BaSrTi2O6 in Amm2, +1.2% biaxial strain in the (001) plane; PBEsol; volume: 12.4 Å³/atom
monoclinic cobalt diantimonide; PBEsol; volume: 20.5 Å³/atom